First-principles data

r²SCAN gives alpha-YSF a principal EFG component V_zz at the F site of 1.52 ×10²¹ V/m² and an asymmetry parameter η of the F EFG tensor of 0.00.